Computed values

| Compound | Symmetry | Case | Functional | Remark | Result |
|---|---|---|---|---|---|
| trigonal TiMnTe<sub>4</sub> | No. 164 | 1 GPa | PBEsol+DMFT | - | largest lasting moment of a d shell in the paramagnet 3.034 μB; largest instantaneous moment of a d shell 3.278 μB |
| KRhF6 | R-3 | at 15 GPa | PBEsol+DMFT | - | largest lasting moment of a d shell in the paramagnet 1.646 μB; largest instantaneous moment of a d shell 2.012 μB |
| VCo2Al | Fm-3m | - | PBEsol+DMFT | - | largest lasting moment of a d shell in the paramagnet 0.576 μB; largest instantaneous moment of a d shell 1.852 μB; mass enhancement of the quasiparticles 1.998 |
| Heusler ScCo<sub>2</sub>Sn | - | under biaxial strain of +3% in the (001) plane, other dimensions fixed | PBEsol+DMFT | - | largest lasting moment of a d shell in the paramagnet 0.556 μB; largest instantaneous moment of a d shell 1.469 μB; mass enhancement of the quasiparticles 2.233 |
| trigonal HfMoSi<sub>2</sub>C<sub>4</sub> | No. 156 | - | PBEsol+DMFT | - | largest lasting moment of a d shell in the paramagnet 0.114 μB; largest instantaneous moment of a d shell 1.734 μB; mass enhancement of the quasiparticles 1.060 |
| cubic ScVF<sub>6</sub> | No. 225 | - | PBEsol+DMFT | - | largest lasting moment of a d shell in the paramagnet 1.961 μB; largest instantaneous moment of a d shell 2.079 μB |
| tetragonal VMoN | No. 129 | - | PBEsol+DMFT | - | largest lasting moment of a d shell in the paramagnet 0.206 μB; largest instantaneous moment of a d shell 1.759 μB; mass enhancement of the quasiparticles 1.256 |
| cubic Rb<sub>2</sub>PdH<sub>6</sub> | No. 225 | - | PBEsol+DMFT | - | largest lasting moment of a d shell in the paramagnet 0.018 μB; largest instantaneous moment of a d shell 0.836 μB |
| cubic Ru<sub>3</sub>Al | No. 225 | - | PBEsol+DMFT | - | largest lasting moment of a d shell in the paramagnet 0.774 μB; largest instantaneous moment of a d shell 1.737 μB; mass enhancement of the quasiparticles 1.804 |
| tetragonal Mn<sub>4</sub>RhAu<sub>3</sub> | No. 139 | - | PBEsol+DMFT | not the ground state | largest lasting moment of a d shell in the paramagnet 3.810 μB; largest instantaneous moment of a d shell 3.911 μB |
| 1T-VTe<sub>2</sub> | - | shear strain of +4.5% between the [1-100] and [11-20] directions | PBEsol+DMFT | - | largest lasting moment of a d shell in the paramagnet 1.117 μB; largest instantaneous moment of a d shell 2.162 μB; mass enhancement of the quasiparticles 2.116 |
| alpha-Co | No. 194 | - | PBEsol+DMFT | - | largest lasting moment of a d shell in the paramagnet 0.638 μB; largest instantaneous moment of a d shell 1.583 μB; mass enhancement of the quasiparticles 2.006 |
| orthorhombic FePt | No. 70 | - | PBEsol+DMFT | - | largest lasting moment of a d shell in the paramagnet 2.636 μB; largest instantaneous moment of a d shell 2.851 μB |
| orthorhombic Ca<sub>2</sub>CoPtN<sub>2</sub> | No. 47 | - | PBEsol+DMFT | - | largest lasting moment of a d shell in the paramagnet 1.768 μB; largest instantaneous moment of a d shell 2.063 μB |
| tetragonal SrRh<sub>2</sub>SiAs | No. 107 | - | PBEsol+DMFT | - | largest lasting moment of a d shell in the paramagnet 0.069 μB; largest instantaneous moment of a d shell 1.160 μB; mass enhancement of the quasiparticles 1.078 |
| tau-MnAl | P4/mmm | +1% uniaxial strain along [100], other dimensions held | PBEsol+DMFT | - | largest lasting moment of a d shell in the paramagnet 2.556 μB; largest instantaneous moment of a d shell 2.962 μB |